Calculated properties

Mn1 Ni4 Pd2 Pt1 (P4/mmm, No. 123) was studied in DFT (LDA), where its density of states within about 0.2 eV of the Fermi level equals 1.704 states/eV per atom, its spin polarisation near the Fermi level equals -19.11 % and its largest spin moment on one atom equals 3.170 μB.
NbSn (I4/mmm) (+1.6% uniaxial strain along [001], other dimensions held) was studied in DFT-PBEsol, where its density of states within about 0.2 eV of the Fermi level equals 0.783 states/eV per atom, its mean Fermi velocity equals 3.593 10⁵ m/s, its energy relative to the unstrained cell equals 3.137 meV/atom and its uniaxial stress, positive in tension equals 3.037 GPa.
Within GW (G0W0 from r²SCAN), Pt1 S10 Sn4 (C2/m, No. 12) is found to have a computed band gap of 2.3 eV.
Within HISS, C1 Sc6 (P-31m, No. 162) is found to have a volume of 23 Å³ per atom.